Q: What does r2SCAN meta-GGA give for Pu<sub>2</sub>NiKS<sub>4</sub> (No. 63)?
A: The calculated band gap in the semiconducting spin channel is 1.52 eV.